First-principles data

r²SCAN gives a neutral oxygen-site vacancy (V(O)) in Tl12Ru12O41 in I-4m2, tetragonal a net magnetic moment of the vacancy supercell relative to the pristine supercell of 0.00 μB.
r²SCAN gives a neutral cadmium-site vacancy (V(Cd)) in K2HgCd2Te4 in Ibam, orthorhombic a net magnetic moment of the vacancy supercell relative to the pristine supercell of 0.00 μB.